Calculated properties

We ran r2SCAN meta-GGA on Pd4Ti5P4 (space group I4/m) and found that its intraband plasma frequency is 2.49 eV, its root-mean-square Fermi velocity is 2.41 ×10⁵ m/s, its λ × ρ_0 is 20.6 ×10⁻¹⁶ Ω m², its minimum plasma frequency is 2.38 eV, its maximum Drude plasma frequency is 2.55 eV and its resistivity–mean free path product along the best axis is 20.1 ×10⁻¹⁶ Ω m².
When Fe2VB4 (space group Immm) is calculated with r2SCAN meta-GGA, the formation energy is -0.5 eV/atom.
We ran HSE06 hybrid DFT on (CH3NH3)2AgRuCl6 (space group P-1) and found that its calculated minimum vertical gap between the valence and conduction bands is 2.13 eV.
We ran r2SCAN meta-GGA on Ni7Si8 (space group P2/m) and found that its volume-normalised absorption cross-section of a small spherical particle in water over 400–700 nm is 14 μm²/μm³ and its volume-normalised absorption cross-section of a small spherical particle in water over 700–1350 nm is 6.4 μm²/μm³.
We ran r²SCAN shifted to the HSE06 gap on RhYBa3O6 (space group R-3c) and found that its ordinary refractive index at 589 nm is 2.12 and its RI at 589 nm (along c) is 2.23.
We ran r²SCAN+U on VAl2F9 (space group P-3m1) and found that its Al–F nearest-neighbor distance is 1.80 Å and its V–F nearest-neighbor distance is 1.93 Å.
We ran r2SCAN meta-GGA on Ir4ScLa2As3 (space group P-4m2) and found that its mean atomic volume is 19 Å³/atom.
When FeNiCl6 (space group C2/m) is calculated with HSE06 hybrid DFT, the largest sphere-integrated Fe moment magnitude is 4.08 Bohr magnetons, the largest sphere-integrated Ni moment magnitude is 1.66 Bohr magnetons and the largest sphere-integrated Cl moment magnitude is 0.36 Bohr magnetons.
We ran r2SCAN meta-GGA on RhCo2FeN (space group P4/mmm) and found that its magnetisation μ_0M is 1.61 T and its spin polarization P at the Fermi energy is -72 %.
We ran HSE06 hybrid DFT on K3B5O10H2 (space group Fdd2) and found that its calculated band gap E_g is 6.7 eV.
When CdYbBaSbP (space group Cmc21) is calculated with r²SCAN+rVV10, the Ba 5p electron count per atom (filled states) is 6.0, the centre of gravity of the occupied Ba 5p states with respect to the Fermi energy is -14.35 eV, the Yb 5d electron count per atom (filled states) is 1.9, the Yb 4f electron count per atom (filled states) is 13.8, the centre of gravity of the occupied Yb 4f states with respect to the Fermi energy is -0.20 eV and the Cd 4d electron count per atom (filled states) is 9.9.
We ran r2SCAN meta-GGA on TaGdCa2O6 (space group Pc) and found that its magnetisation μ_0M is 0.62 T.
We ran r2SCAN meta-GGA on CoNa6Se4 (space group P63mc) and found that its conduction-band density-of-states effective mass is 9.0 mₑ, its N_c at 300 K is 6.8e+20 cm^-3, its splitting between the lowest CB and the next like-spin CB is 0.06 eV, its effective hole mass is 15 mₑ, its hole density-of-states effective mass is 17 mₑ and its effective density of states for holes at T = 300 K is 1.7e+21 cm^-3.
When KMnS2O8 (space group C2/m) is calculated with r²SCAN+U, the average spin moment per Mn atom including induced moments is 4 Bohr magnetons.
We ran r2SCAN meta-GGA on Cu4Pd3Ni2 (space group C2/m) and found that its worst-axis ρ_0λ is 16.7 ×10⁻¹⁶ Ω m².
We ran r²SCAN+rVV10 on ordered SnSb0.8As0.2 (space group I4/mmm) and found that its hyperbolic bandwidth is 0.00 eV and its interband ε_2 averaged over 800–2500 nm is 48.
We ran r2SCAN meta-GGA on Na3Hg2PdO6 (space group C2/m) and found that its Pd–O nearest-neighbor distance is 2.02 Å, its Hg–O nearest-neighbor distance is 2.25 Å and its Na–O nearest-neighbor distance is 2.30 Å.
When CuPt12Fe3 (space group P4/mmm) is calculated with r2SCAN meta-GGA, the N(E_F) with SOC is 0.70 per eV per atom and the atomisation energy per atom including spin-orbit effects is 5.21 eV/atom.
When AlInSr2Se5 (space group Cmc21) is calculated with HSE06 hybrid DFT, the calculated band gap E_g is 2.2 eV.
We ran r²SCAN+rVV10 on C14H18Br4GeN2 (space group Cmce) and found that its average volume of nitrogen atoms by Bader partitioning is 12.4 Å3, its average volume of hydrogen atoms by Bader partitioning is 6.2 Å3, its average volume of germanium atoms by Bader partitioning is 9.9 Å3, its average volume of carbon atoms by Bader partitioning is 10.1 Å3 and its average volume of bromine atoms by Bader partitioning is 35.9 Å3.
We ran r²SCAN+rVV10 shifted to the HSE06 gap on Li2SnBr4 (space group C2/m) and found that its RI at 589 nm (along c) is 2.10, its n (E ∥ b, λ = 589 nm) is 2.21 and its RI (589 nm, ⊥ bc plane) is 2.21.
We ran r2SCAN meta-GGA on Hf2MoNi (space group Fm-3m) and found that its intensity reflection coefficient at 450 nm is 49 %, its intensity reflection coefficient at 550 nm is 52 %, its intensity reflection coefficient at 633 nm is 58 % and its intensity reflection coefficient at 650 nm is 60 %.
We ran r²SCAN+rVV10 on CuMnTe4 (space group P2/m) and found that its average volume of copper atoms by Bader partitioning is 14.3 Å3, its average volume of manganese atoms by Bader partitioning is 12.8 Å3 and its average volume of tellurium atoms by Bader partitioning is 32.4 Å3.
We ran r²SCAN+U+rVV10 on AcMnTl2Cl8 (space group P-1) and found that its conduction-band density-of-states effective mass is 6.0 mₑ, its N_c at 300 K is 3.7e+20 cm^-3, its splitting between the lowest CB and the next like-spin CB is 2.42 eV, its effective hole mass is 3.4 mₑ, its hole density-of-states effective mass is 4.6 mₑ and its effective density of states for holes at T = 300 K is 2.5e+20 cm^-3.